compound	space group	system	method	remark	result
GeSb2Te4	R-3m, no. 166	I on the Te site (next to 3 Ge and 3 Te), 6.25% I-doped, at a (0001) biaxial strain of +1.5% (ordered structure's axes)	DFT-r2SCAN	-	density of electronic states g(E) within roughly 0.4 eV on either side of the Fermi level 0.399 states/eV per atom
AuPdYZn5	C2/m, no. 12	-	DFT-PBEsol	doubtful: the cell and its end members may not have kept one structure	mixing energy relative to YAu2Zn5 and YPd2Zn5 in the Immm structure 2.778 meV per atom
Ca5LaN4	C2/m	(010) surface, 5.4 Å film	DFT-r2SCAN	-	density of electronic states g(E) within roughly 0.2 eV on either side of the Fermi level 0.297 states/eV per atom
Co2TaTi(110) surface	P4/mmm, no. 123	6.0 Å thick film	DFT-HSE06	-	density of electronic states g(E) within roughly 0.2 eV on either side of the Fermi level 0.633 states/eV per atom
C2HfSi	Pmc21, no. 26	neutral antisite Si on the Hf sublattice, 32-site supercell, all Δμ = 0 relative to the elemental phases	DFT-r2SCAN	-	defect formation enthalpy ΔH_f 1.34 eV
ordered ZnSnP1.5As0.5	C2, no. 5	-	DFT-PBEsol	-	bulk modulus K 70 GPa
Ir2Ta	-	(010)-oriented film, roughly 12 Å in thickness, outermost Ir sites occupied by Co	DFT-r2SCAN	doubtful	WF 4.34 eV
CdCs2F4	I4/mmm, no. 139	-	PBE0	-	theoretical band-gap energy 6.82 eV